Calculated properties

r²SCAN+rVV10 gives a neutral As atom on Si's site in H-covered 3C-SiC(001)-2×1 (1.52 nm² cell) (remark: a carrier lies partly on the slab's underside) a ⟨d(As–host)⟩ for the bonds of As in the top atomic layer of 2.44 angstrom, a d̄(As–host), third layer, inter-row site of 1.93 angstrom, a mean As–host bond length in the third atomic layer (under a dimer row) of 2.44 angstrom, a d̄(As–host), ninth layer of 1.92 angstrom and a ⟨d(As–host)⟩, top layer, site's H removed of 2.17 angstrom.